First-principles data

crystal  system  method  remark  migration energy barrier Em within the (0 0 1) plane [eV]
SnO  Cu migration by the interstitial mechanism, tetragonal, charge +1  RPA+ on HSE06's orbitals  this method missed its lab check  0.47